Simulation summary

Cu<sub>2</sub>K<sub>2</sub>GeS<sub>4</sub> in P2/c, Si<sub>Ge</sub> defect, 1 of 4 replaced
functional: WC
remark: doubtful: it includes the strain energy of another functional's geometry
substitutional energy: -1.17 eV

TiNb3B4 in Pmm2, Ga substituting for B (site 4 of 4), 1 in 16
functional: r²SCAN+SOC
remark: doubtful: it includes the strain energy of another functional's geometry
substitutional energy: 2.18 eV

Ga2AlPAs2 in C2, Pb substituting for Al, 1 in 6
functional: SCAN
remark: doubtful: it includes the strain energy of another functional's geometry
substitutional energy: 2.49 eV

ordered Sn<sub>0.6</sub>Ge<sub>0.4</sub> in Cm, In<sub>Ge</sub> defect (next to 3 Ge and 1 Sn), 1 of 12 replaced
functional: r2SCAN
substitutional energy: -0.16 eV

CuPtBa in P-6m2, La<sub>Ba</sub> defect, 1 of 8 replaced
functional: HSE06
substitutional energy: -0.84 eV

Ca3CoIn3Sn2 in P-62m, Cd substituting for Sn, 1 in 6
functional: vdW-DF-cx
remark: doubtful: it includes the strain energy of another functional's geometry
substitutional energy: 0.48 eV

Rb2NbCl6 in Fm-3m, S substituting for Cl, 1 in 24
functional: PBEsol
substitutional energy: 0.69 eV

Pt<sub>2</sub>SnTiSe<sub>8</sub> in P-1, Sb<sub>Pt</sub> defect, 1 of 4 replaced
functional: MS-B86bl
remark: doubtful: it includes the strain energy of another functional's geometry
substitutional energy: 0.67 eV